Calculated properties

Crystal & Case & Theory & Remark & Total spin moment in charge state -2 [Bohr magnetons] & Distance from the Si atom to its nearest bonded neighbor, P, in the -2 charge state [Å] & Partial charge of the silicon atom from intrinsic atomic orbitals, charge state -2 [e] \\
\hline
an In dangling bond (backed by two P and one O) with Si in place of the In near the interface of Al2O3 on In-terminated InP(001) & 0.3 Å into the InP from interface 2, the lower cation-terminated (001) face of InP against Al2O3 & HSE06 & one site in one model; the defect moves or rebonds away from this site & 0.00 & 2.384 & -0.03 \\